compound  symmetry  system  functional  maximum magnetic moment per atomic site [μB]  minimum local magnetic moment (negative if antiparallel to the largest) [μB]  signed sum of atomic magnetic moments in the 4-atom cell [μB]
Co (cobalt metal)  Fm$\bar{3}$m  free-standing 0.49 nm thick (110) film, number of atomic layers N = 4  RPBE on rescaled PBEsol geometries  1.84  1.67  7.02